Computed values

the reaction Ru(tmm)(CO)3* → Ru(CO)3* + tmm* on Ru(0001) precovered with 7.5 H per nm², 1.59 nm² cell, tmm: trimethylenemethane / harmonic transition-state theory on optB88-vdW//rev-vdW-DF2 (remark: the same calculation in rev-vdW-DF2 missed its lab check on clean surfaces' barriers; DFT didn't follow the whole path; may be too fast, as any rise to the separated fragments isn't counted) / log10 of the reaction probability per collision from the gas (300 °C, if the layer doesn't block it): 0.0
dissociation of adsorbed N2H4 into 2 adsorbed NH2 on Mo(110) at a Cp precoverage of 1.7 nm⁻², slab area 1.75 × 10⁻¹⁴ cm² per cell / harmonic transition-state theory on r2SCAN+rVV10//rev-vdW-DF2 (remark: the same calculation in rev-vdW-DF2 missed its lab check on clean surfaces' barriers; any barrier to entering the layer is left out) / log10 of the reaction probability per collision from the gas (300 °C, if the layer doesn't block it): 0.0
Si2H6* → SiH3SiH2* + H* on Rh(111) already carrying 4.0 × 10¹⁴ Cl adatoms/cm², in-plane cell area 1.01 nm² / harmonic transition-state theory on r2SCAN+rVV10//rev-vdW-DF2 (remark: the same calculation in rev-vdW-DF2 missed its lab check on clean surfaces' barriers; any barrier to entering the layer is left out; the saddle is mainly another motion than the bond's breaking; the slab's lower magnetic state isn't used) / log10 of the reaction probability per collision from the gas (300 °C, if the layer doesn't block it): 0.0